Computed values

r²SCAN predicts that the Li_Hf defect in monoclinic HfO₂ (charge state -3) has a d(Li–O) to the closest O atom of 1.94 angstrom, a 2nd shortest Li-O interatomic distance around Li of 2.03 angstrom, a distance between Li and its 3rd closest O neighbor of 2.17 angstrom, a 4th shortest Li–O interatomic distance of 2.30 angstrom, a 5th shortest Li–O interatomic distance of 2.40 angstrom and a 6th shortest Li–O interatomic distance of 2.50 angstrom.
HSE06 predicts that the Liᵢ defect in α-Al₂O₃ in R3̄c (charge state +1) has a separation between the lithium atom and each of its 6 nearest oxygen atoms of 1.94 angstrom, a Li–O bond-stretching force constant (6 nearest O neighbours) of 1.2 eV/Å², a separation between the lithium atom and each of its 2 nearest aluminum atoms of 2.14 angstrom and a Li–Al bond-stretching force constant (2 nearest Al neighbours) of 6.7 eV/Å².